Crystal, Symmetry, System, Method, Remark, Formation enthalpy [eV atom⁻¹], experimental value
CuNiO2, R-3m, -, RPA@r2SCAN, -, -0.83, -
LiTiHf2O6, I4/m, -, RPA@r2SCAN, -, -2.77, -
Au6In2Sn, C2/m, -, DFT-LDA, doubtful: it includes the strain energy of another functional's geometry, -0.09, -
WGe, P4/nmm, -, SCAN, doubtful: it includes the strain energy of another functional's geometry, 0.06, -
Y2Ni2Sn, Immm, -, r2SCAN meta-GGA, -, -0.61, -
RuRh2CoAl4, R-3m, -, HSE06 hybrid DFT, doubtful: it includes the strain energy of another functional's geometry, -1.06, -
Mn6S4SeTe, Cm, -, DFT-LDA, not the ground state; doubtful: it includes the strain energy of another functional's geometry, -0.01, -
V2Ir3Zn, P4/mmm, -, DFT-LDA, doubtful: it includes the strain energy of another functional's geometry, -0.42, -
BaZrPI, R3m, -, MS0, -, -1.14, -
HfPoSe4, P2/m, -, DFT-LDA, doubtful: it includes the strain energy of another functional's geometry, -0.70, -
TaAu2, P6/mmm, -, DFT (PBEsol), -, -0.09, -
ZrV2NiSi2, R-3m, -, TM, doubtful: it includes the strain energy of another functional's geometry, -0.10, -
Au3AlSbAs, P21/m, -, DFT (PBEsol), -, -0.10, -
BeNaAgSiSe4, I-4, "I-4 configuration, 33% heteroatomic pairs", DFT (PBEsol), -, -0.48, -
Ag2MgS2, P21/c, -, vdW-DF, -, -0.63, -
LiTiIrSn, F-43m, -, DFT-LDA, -, -0.73, -
FeNi2Al4, I4/mmm, -, r2SCAN-L, -, -0.51, -
PtNi7B4, Cmm2, -, DFT (PBEsol), -, -0.30, -
AlGa3S4Cl4, Cm, -, rVV10, -, -1.12, -
Cs4MgCdSn2, C2/m, C2/m order with 33% unlike pairs, r2SCAN meta-GGA, -, -0.28, -
In2Te5, C2/m, -, DFT (PBEsol), -, -0.08, In2Te5 (phase not stated): formation enthalpy = -175.3 kJ/mol (298.15 K)
TaZrSe2, P63/mmc, -, r2SCAN meta-GGA, -, -0.61, -
HgSb2SeSCl2, Cm, -, DFT (PBEsol), -, -0.45, -
Ta3NbN4, Imm2, -, PET-OMat-S (machine-learned potential), -, -1.19, -
Fe3Ir, P63/mmc, -, vdW-DF-cx, doubtful: it includes the strain energy of another functional's geometry, -0.08, -
In5SiS4, I4/m, -, DFT (PBEsol), -, -0.38, -
V2CSb, P63/mmc, -, SCAN, doubtful: it includes the strain energy of another functional's geometry, -0.35, -
LaMoN2, R-3m, -, MACE-MPA-0 (machine-learned potential), -, -0.80, -
Co2Fe5Ni5, C2/m, -, HSE06 hybrid DFT, doubtful: it includes the strain energy of another functional's geometry, -0.16, -
NaSrGeNbO6, F-43m, -, RPA@r2SCAN, -, -2.60, -
NiAg3, P4/nmm, -, WC, doubtful: it includes the strain energy of another functional's geometry, 0.08, -
Y2ScGaN4, Pmmm, -, PET-MAD-S 1.6 (machine-learned potential), -, -1.44, -